Computed values

amorphous indium gallium zinc oxide with an atomic ratio of In:Ga:Zn = 1:4:1, O atom (bonded to 1 In and 3 Ga; 2.77 Å from the defect) at an O vacancy holding two H (charge +2; as one H on metal and a hydroxyl; the missing O was bonded to 3 Ga and 1 Zn; nearest metals Ga at 1.8 Å, Ga at 2.0 Å, Ga at 2.4 Å, Zn at 2.7 Å and Ga at 3.5 Å)
functional: LAK on r2SCAN geometries
remark: such values missed their lab check; a learned potential made the glass
¹⁷O NMR quadrupolar coupling parameter C_Q: 3.54 MHz

fluorine-passivated α-Al2O3(0001) with 10.2 fluorine atoms per nm², ligand transfer F* + AlCl(CH3)2 → CH3* + AlFCl(CH3), which hands CH3 to a top Al atom (originally bonded to 2 O and 2 F; already with 1 CH3 in place of as many F), 1.37 nm² slab cell
functional: HSE06-D3(BJ)//r2SCAN+rVV10
remark: not checked against measurements; the ligand ends on another atom; the starting surface has a lower form
net reaction energy including product desorption, relative to the separated reactants: -0.26 eV
energy to desorb the gaseous product: 0.07 eV

zinc-blende ZnSe [F-43m], In_Zn defect, charge +1, defect conc. 1E20 cm-3, w/o free-carrier scattering
functional: r2SCAN + T-matrix and Boltzmann transport
remark: this method missed its lab check on dopants that give free carriers
average inverse relaxation time for phonon-defect scattering at 0.5 THz (mass term only): 0.011 ns⁻¹
average inverse relaxation time for phonon-defect scattering at 1 THz (mass term only): 0.31 ns⁻¹
average inverse relaxation time for phonon-defect scattering at 1.5 THz (mass term only): 5.8 ns⁻¹
average inverse relaxation time for phonon-defect scattering at 2 THz (mass term only): 18 ns⁻¹
average inverse relaxation time for phonon-defect scattering at 3 THz (mass term only): 10 ns⁻¹

CH3CH2OH(ads) on CO-precovered Ru(0001) with a CO areal density of 9.8 × 10^14 cm⁻², slab cell with a surface area of 1.02 nm²
functional: rev-vdW-DF2
remark: this method missed its lab check on clean surfaces
adsorption energy, with more negative values meaning stronger binding: -1.10 eV
adsorption energy penalty vs. the clean surface (positive = weaker binding): -0.26 eV